Simulation summary

Within HSE, Cr on La's site in hexagonal La2O3 [P-3m1] (charge -2, spin 5/2, about C1 symmetry, nucleus: La with 7 O at 2.39 to 2.76 Å, 5.4 Å from the atom with the most spin) (remark: hardly checked against measurements for such a metal; this charge is never the stable one; the ground state is unsure; the isotropic part lacks core polarization) is found to have an eigenvalue of the ¹³⁹La hyperfine interaction tensor with the smallest absolute value of 2.15 MHz, a middle eigenvalue of the ¹³⁹La hyperfine interaction tensor (ordered by absolute value) of 2.20 MHz and a lanthanum-139 principal hyperfine constant A_zz (largest in magnitude) of 2.97 MHz.

antipolar orthorhombic (Pbca) Hf0.5Zr0.5O2 with Ca on 6.25% of the cation sites and compensating vacancies on 3.12% of the O sites (clamped to the polar phase's (111) plane at 0% biaxial strain, in its own lowest orientation, one quasi-random Hf15Zr15Ca2O62 cell) was studied in r2SCAN+rVV10 (remark: not checked against measurements), where its relative energy with respect to the ferroelectric Pca2_1 film equals -17.4 meV per formula unit.